Within hybrid DFT (HSE06), Si_Ga near the a-Al2O3/a-InGaZnO4 interface (in the amorphous InGaZnO4, 2.1 Å away from interface 1) (remark: one site in one model; shallow levels aren't counted) is found to have a stable charge across the gap of amorphous InGaZnO4 of 1 e.

Within DFT (r2SCAN), V_O near the a-SiO2/a-InGaZnO4 interface, model 2 (in the amorphous InGaZnO4, 2.1 Å away from interface 2) (remark: one site in one model; shallow levels aren't counted; a lower structure may be missing) is found to have a stable charge across the gap of amorphous InGaZnO4 of 2 e.